DFT results

The band of the antisymmetric deformation of CH3 bonded to Si (6 modes per cell) at the reacting site after the step O-H* + SiMe3(NMe2) → O-SiMe3* + HNMe2 on hydroxylated (-111) face of monoclinic-phase ZrO2 with bridge-bonded OH at an areal density of 4.5 nm⁻² (supercell cross-section 1.3 nm²) was studied in DFT (PBEsol) (remark: not checked against measurements; the product may have lower forms; rough, from few k-points), where its infrared intensity per cell, sum of the two in-plane polarizations equals 4.1 km/mol.
Within r2SCAN on HSE06 geometries, W on Si's site in 4H-SiC (space group P63mc) (4H polytype, charge +1, spin 1/2, on the quasi-cubic site of Si, about Cs symmetry, nucleus: Si with 4 C at 1.87 to 1.90 Å, 3.14 Å from the atom with the most spin, mean of 2 alike) (remark: the isotropic part lacks core polarization) is found to have a Si-29 contact hyperfine constant of -18.9 MHz and an anisotropic HF interaction constant b for ²⁹Si (defined by A∥ = a + 2b) of -1.35 MHz.
Within r2SCAN molecular dynamics, a primary knock-on silicon atom in SiO2 (α-quartz type, PKA coordinated by 4 O, 180-atom supercell, 0 K, recoil direction [0.5 0.5 -1 -0.51], 36° from the direction to a bonded neighbor, impact parameter 0.7 Å with the O atom 3.4 Å ahead, PKA energy 39.1 eV, single trajectory) is found to have a final N_vac(O) of 0.00, a final N_vac(Si) of 0.00, a final count of defect atoms (interstitials + shifted atoms + antisites) of 14, a number of same-species replacements of 0.00 and a final PKA distance d_final from its starting site of 1.0 angstrom.
The γ-line for a rigid shift of 1/6[11-2] on the (111) plane of indium phosphide (InP) (space group F-43m, no. 216) (glide set, ε∥ = +2% (biaxial, in the slip plane, tension positive)) was studied in DFT (r2SCAN) (remark: not checked against measurements), where its γ_usf with in-plane atomic positions held fixed and relaxation along the plane normal equals 1020 mJ/m², its fractional slip displacement at the energy maximum, relaxed only along the plane normal equals 0.5, its ideal shear strength (atoms relaxed only normal to the slip plane) equals 13.49 GPa and its generalised stacking fault energy at complete slip, with relaxation restricted to the normal direction equals 26.1 mJ/m².
gaseous IrCp(py) (name: (cyclopentadienyl)(pyridine)iridium) was studied in ωB97M-V//ωB97X-D3(BJ) (remark: not checked against measurements; the ion is at best metastable; a dipole-bound anion wouldn't show in this basis), where its electron affinity (adiabatic, anion rearranged) equals -0.08 eV.
Within r2SCAN-D4//PBE0-D3(BJ), the gas-phase reaction Zn(nPr)2 → ZnH(nPr) + propene (remark: not checked against measurements) is found to have a one-step enthalpic barrier at 298 K of 159.9 kJ/mol.
Within RPBE, Si2H6 adsorbate on the clean (0001) surface of ruthenium (coverage 0.99 per nm², reacted: split into Si2H2 (on Ru) and 4 × H (on Ru), 4 Si-H bonds opened) is found to have a shortest bond from adsorbate Si to surface Ru of 2.35 angstrom.
Within r2SCAN + a Boltzmann size-effect model, Ru2NbAl (space group Fm-3m) ((001) top surface, current along [110], single crystal with fully diffuse surfaces) (remark: not checked against measurements; its bulk resistivity comes from a calculation that missed its lab check; it has a gap in HSE06, so may be no metal) is found to have a 295 K resistivity of a square nanowire, 5 nm × 5 nm cross-section of 525 uOhm cm, a 295 K resistivity of a square nanowire, 10 nm × 10 nm cross-section of 290 uOhm cm and a 295 K resistivity of a square nanowire, 20 nm × 20 nm cross-section of 170 uOhm cm.
One impact of a neutral 35 eV Ar atom on uncovered (-111) face of HfO2 in the monoclinic phase (incident along the normal, on a line that passes 0.80 Å from O 1.2 Å below the top and 1.59 Å from Hf 1.2 Å below the top, slab at 0 K) was studied in r2SCAN molecular dynamics (remark: not checked against measurements; one trajectory, not a mean), where its number of target bonds broken and not re-formed equals 0.00.
the reaction RhCl(CO)2* + AlH3* → AlH3Cl* + Rh(CO)2* on Rh(111) was studied in rev-vdW-DF2 (remark: this method puts whole depositions too far uphill), where its reaction energy with each species adsorbed separately equals -0.82 eV.
Within r2SCAN-D4//ωB97X-D3(BJ), the gas-phase reaction HN(CH3)2 + Si(OH)3(Si(OH)3) → SiH(OH)3 + Si(OH)3(N(CH3)2) (second reactant: a molecular model of an oxygen vacancy, which is an Si-Si bond; surface modeled: silica) (remark: not checked against measurements) is found to have a relative enthalpy ΔH of the singlet TS in step 2 of 2 at 298 K (separated reactants as zero) of 6.6 kJ/mol.
the gas-phase dissociation TaCl3(NMe2) → TaCl2(NMe2) + Cl was studied in ωB97M-V//ωB97X-D3(BJ) (remark: not checked against measurements; a ground state's spin is unsure; spin-contaminated), where its D_0 equals 4.56 eV.
Within ωB97M-V//ωB97X-D3(BJ), the dissociation of gaseous OAc⁻ into CO2 and CH3⁻ (parent molecule: the neutral radical of the acetato ligand) (remark: not checked against measurements) is found to have a dissociation energy D_0 of 2.56 eV.
Within r2SCAN + Boltzmann transport with a constant mean free path, Ca3Au (space group Pnma) (r2SCAN structure, axes c < a < b) (remark: not checked against measurements) is found to have a transverse orbital magnetoresistance ratio averaged over three axes for field times mean free path of 100 T nm of 5.8 %, a transverse orbital magnetoresistance ratio averaged over three axes for field times mean free path of 1000 T nm of 120 %, an orbital magnetoresistance with field parallel to current (average of three axes, B times mean free path = 100 T nm) of 3.3 % and an orbital magnetoresistance with field parallel to current (average of three axes, B times mean free path = 1000 T nm) of 40 %.
the gas-phase dissociative ionization e⁻ + MoF4(NH2) → MoF3(NH2)⁺ + F + 2 e⁻ was studied in ωB97M-V//ωB97X-D3(BJ) (remark: not checked against measurements), where its thermochemical threshold at 0 K equals 12.78 eV.
a gallium dangling bond back-bonded to three nitrogen atoms near the interface of HfO2 with the (0001) surface of GaN (0.7 Å into the GaN from interface 1, the Ga face, (0001), of GaN against HfO2, total charge +1, reaction: Ga-H + H on an anion → bare Ga + H2) was studied in HISS (remark: one path at one site in one model; not checked against measurements), where its energy barrier from the initial state to the transition state equals 0.94 eV, its Ea,rev equals 0.50 eV and its energy of reaction (final minus initial state) equals 0.44 eV.
Within DFT (PBEsol), Al0.75Sc0.25N (wurtzite), B content 8.33% of cation sites ((0001) thin film under +3% biaxial strain, one quasirandom Al32Sc12B4N48 supercell) (remark: the same calculation in r2SCAN+rVV10 missed its lab check) is found to have an electromechanical coupling coefficient k_t² of 36.4 %.
TiO2 in the rutile structure with Hf occupying 1 of the Ti sites in 8 formula units ((101)-oriented film fully strained on RuO2, P-1 symmetry, axes of the ideal rutile cell) was studied in DFT (LDA) (remark: the same calculation in r2SCAN+rVV10 missed its lab check; for one orientation of the dopants; r2SCAN+rVV10 missed a lab check of how strain shifts anatase's soft mode; undoped rutile TiO2 comes out much too soft), where its frequency of the a-polarised soft phonon equals 38 cm-1, its frequency of the b-polarised soft phonon equals 38 cm-1, its wavenumber of the soft transverse optical phonon polarised along c equals 38 cm-1, its soft-mode dielectric strength normalised to the sum over all polar phonons (E ∥ a) equals 0.63, its fractional soft-mode contribution to ε_ion along b equals 0.53 and its c-axis soft-mode contribution normalized to the c-axis ionic dielectric constant equals 0.26.
Within DFT (r2SCAN), wurtzite Ga0.75Sc0.25N with compensating vacancies on 2.08% of the cation sites and compensating vacancies on 2.08% of the N sites (stress-free, one quasi-random Ga35Sc12N47 cell, single domain) (remark: the same calculation in r2SCAN+rVV10 missed its lab check) is found to have a piezoelectric strain constant d33 of 7.4 pm/V, a piezoelectric strain constant d31 of -2.8 pm/V, a piezoelectric strain constant d15 of -3.2 pm/V and a d33,f of a substrate-clamped film along the c axis of 5.20 pm/V.
Within r2SCAN ΔSCF on r2SCAN+rVV10 geometries, a surface N atom (bonded to 2 Si, and to Hf of the adsorbate; 1.4 Å below the adsorbate-free surface's top heavy atom) beside the adsorbed product of the step Hf-N-H* + WF6 → Hf-N-WF5* + HF (earlier: HfCl4 binds at N-H and loses Cl as HCl, then NH3 replaces the grafted group's Cl with NH2, releasing HCl (three times)) on β-Si3N4(0001) surface with 6.0 NH2 and 6.0 NH groups per nm² (adsorbate coverage of 0.67 per nm²) (remark: its lab check passed, but had no case like this; the product may have lower forms) is found to have a binding energy Eb of the nitrogen 1s level with respect to the vacuum level of the surface without adsorbates (calibrated to one measured line) of 399.99 eV, a N 1s CLS relative to the substrate component of -0.43 eV, a N 1s initial-state shift vs. the substrate line of -0.22 eV and a core-hole screening contribution to the N 1s BE shift relative to the substrate signal of -0.21 eV.
The reaction Si3H8(g) → Si2H5* + SiH3* (dissociative adsorption) at the two atoms of the upper terrace's last dimer (bare Si and bare Si) on otherwise H-covered Si(001)-(2×1) with SB steps (rebonded) (periodic surface cell, 4.73 nm²) was studied in transition-state theory on HSE06-D3(BJ)//r2SCAN+rVV10 with a CCSD(T) cluster correction (remark: r2SCAN+rVV10 missed its lab check on barriers), where its common logarithm of the barrier-crossing frequency per free site, in s⁻¹, from the gas at 1 Torr and 400 °C equals -1.7, its common logarithm of the barrier-crossing frequency per free site, in s⁻¹, from the gas at 1 Torr and 600 °C equals -1.1, its common logarithm of the barrier-crossing frequency per free site, in s⁻¹, from the gas at 1 Torr and 800 °C equals -0.7 and its common logarithm of the barrier-crossing frequency per free site, in s⁻¹, from the gas at 1 Torr and 1000 °C equals -0.4.
a threefold-coordinated Ga atom with one dangling bond and three N neighbours, near the interface between SiO2 and the polar faces of GaN (0.7 Å into the GaN from interface 1, the Ga face, (0001), of GaN against SiO2, total charge 0, reaction: Ga• + H2O → Ga-OH + H) was studied in r2SCAN+rVV10 (remark: one path at one site in one model; the released atom ends up bonded, not free; the end is hardly a minimum; more than one step, with one saddle converged; the end differs between HSE06 and r2SCAN; not checked against measurements), where its Ea,rev equals 0.03 eV.
The reaction Ti* + MoF6(g) → [1 Mo in Ti's place, with 2 F adsorbed]* + TiF4(g) at a top Ti atom (originally bonded to 5 O) on bare (110) surface of rutile TiO2 (1.15 nm^2 surface supercell) was studied in ωB97M-V//r2SCAN+rVV10 (remark: not checked against measurements; sensitive to the slab's thickness), where its conversion-step reaction energy (negative = exothermic) equals -2.73 eV.
The reaction Ge2H6(g) → GeH3* + GeH3* (dissociative adsorption; GeH3 goes to the Si atom and GeH3 to the Ge atom) at the two atoms of one dimer (bare Si and bare Ge) on H-terminated Si0.5Ge0.5(001)-(2×1) apart from the reaction site, pseudomorphically strained to Si (−2.0%) (periodic surface cell, 2.36 nm²) was studied in transition-state theory on r2SCAN+rVV10 (remark: this method missed its lab check on barriers; a lower path may exist; one random arrangement of the alloy), where its base-10 logarithm of the rate constant (s⁻¹) at 800 °C, with the adsorbed state as the initial state equals 8.9 and its base-10 logarithm of the rate constant (s⁻¹) at 1000 °C, with the adsorbed state as the initial state equals 9.5.